First-principles data

Formula & Symmetry & Case & Theory & Remark & Result & measured \\
\hline
Ti2Cu & Fmmm & - & PBEsol+DMFT & - & largest local d moment surviving at long times in the paramagnet 0.041 Bohr magnetons; maximum equal-time d-shell moment 1.671 Bohr magnetons; effective mass enhancement 1.128 & - \\
RhIn2 & #225 & - & BEEF-vdW & - & formation enthalpy -0.26 eV atom⁻¹ & - \\
NaTl2GaF6 & P-3m1 & - & PET-MAD-S 1.6 (machine-learned potential) & - & Voigt–Reuss–Hill shear modulus 8.92 GPa; modulus of elasticity (Hill average) 22.14 GPa; elastic constant C11 32.18 GPa; elastic constant C12 9.92 GPa; elastic constant C13 -1.36 GPa; elastic constant C33 49.73 GPa & - \\
Li2SiO3 & Cc & - & GGA-PBEsol & - & formation enthalpy -2.56 eV atom⁻¹ & Li2SiO3 (amorphous): formation enthalpy -376.7 kcal/mol (298 K, glass) \\
CuAl2Se3Br & #8 & keeping the CuAl2Se3I lattice & B3PW91 & - & computed lowest direct band-gap energy E_dir 2.667 eV & - \\
Sn3CGe2 & #119 & - & MACE-MPA-0 (machine-learned potential) & without LO-TO splitting & highest optical phonon frequency at Γ 396 cm^-1 & - \\
LiYS2 & R3m & - & GGA-PBEsol & - & formation enthalpy -1.84 eV atom⁻¹ & - \\
MnCrAlB2 & #12 & - & DFT-LDA & doubtful: it includes the strain energy of another functional's geometry & mixing enthalpy with respect to Cmmm Mn2AlB2 and Cmmm Cr2AlB2 -10.89 meV atom⁻¹ & - \\
CsRbCaCl4 & #107 & +1.2% equibiaxial strain in (001) & HSE & - & computed lowest direct band-gap energy E_dir 6.373 eV & - \\
Zr7Au & P4/mmm & on the lattice of Nb7Au & mBEEF & - & density of electronic states g(E) within roughly 0.2 eV on either side of the Fermi level 0.828 states/eV per atom & - \\
Na2MnSnS4 & #82 & - & HSE & doubtful: it relaxed to a cell whose proportions differ from the given one's by over 8% & hole eff. mass (directional harmonic avg.) 1.255 m_0; maximum atom-resolved spin moment 4.462 Bohr magnetons & - \\
TiIrPdCu & #216 & - & HSE & - & density of electronic states g(E) within roughly 0.2 eV on either side of the Fermi level 0.235 states/eV per atom; avg. Fermi velocity vF 4.705 10⁵ m/s & - \\
LaLuZrGa2 & #22 & - & GGA-PBEsol & - & density of electronic states g(E) within roughly 0.4 eV on either side of the Fermi level 1.057 states/eV per atom; largest normal-mode wavenumber at the simulation cell's Brillouin-zone center 221.0 cm^-1; mixing enthalpy with respect to I4/mmm LaLu2Ga2 and I4/mmm LaZr2Ga2 38.15 meV atom⁻¹ & - \\
SrAgSi3 & #42 & - & rSCAN & - & density of electronic states g(E) within roughly 0.4 eV on either side of the Fermi level 0.237 states/eV per atom & - \\
Tl3Ga3S3Te2Se & P31m & - & HSEsol+SOC & doubtful: so small a gap may close between the k-points & computed electronic band gap 0.04 eV & - \\
Zr2AgCd & #123 & - & HSE & - & elastic constant C44 57.82 GPa & - \\
TiNb2Ir9 & #164 & - & r²SCAN & - & longitudinal wave velocity of the polycrystalline aggregate 5.796 km/s; shear sound speed (polycrystalline) 3.407 km/s; elastic-constant Debye temperature TD 459.0 K & - \\
SrAuSb & #187 & uniaxial strain ∥ [11-20]: +1.6% & HSE & - & computed electronic band gap 0.00 eV & - \\
Cu2MgSnSSe3 & #8 & - & HSE & - & formation enthalpy -0.67 eV atom⁻¹ & - \\
ordered W0.375Mo0.625 & #5 & keeping the Ta3Mo5 lattice & r²SCAN & - & electron-phonon interaction constant lambda 0.366; mean free path of electrons at 300 K 13.25 nm & - \\
MgZn5O6 & P-3m1 & at 12 GPa & r²SCAN & - & lattice parameter along the a axis 2.955 angstrom; lattice constant c 14.46 angstrom; calculated density 6.788 g/cm³; mean NN distance 2.085 angstrom; distance from zinc to the closest atom in its first coordination shell 2.093 angstrom; longest Zn–X distance (X = first-shell neighbor) 2.101 angstrom & - \\
Fe5Ir & #12 & - & LDA (VWN) & - & net spin moment 2.06 μB/atom & - \\
Sr4SeS3 & Cmmm & - & PET-OMat-S (machine-learned potential) & - & formation enthalpy -2.13 eV atom⁻¹ & - \\
ordered Ge0.5Si3.5C & #160 & - & PET-MAD-S 1.6 (machine-learned potential) & without LO-TO splitting & highest optical phonon frequency at Γ 764 cm^-1 & - \\